compound & case & theory & remark & net spin on the atom (in its Voronoi cell) [electrons] \\
\hline
AsGa & Te(As)–V(Ga) center, charge -1, spin 1/2, about Cs symmetry, nucleus: Ga with 4 As at 2.45 to 2.47 Å, 2.45 Å from the atom with the most spin & r²SCAN on HSE06 geometries & sensitive to the k-mesh & 0.008 \\